Simulation summary

## rhombohedral yttrium oxide fluoride [R-3m, no. 166], beryllium on the yttrium site
DD-RSH-CAM results
closest beryllium–oxygen distance, charge state -1: 1.58 Å
Be dopant offset from the lattice site at q = -1: 1.10 Å

## tetragonal lead titanium oxide [P4mm, no. 99], beryllium on the lead site
DFT-r2SCAN results
closest beryllium–oxygen distance, charge state 0: 1.58 Å
Be dopant offset from the lattice site at q = 0: 1.42 Å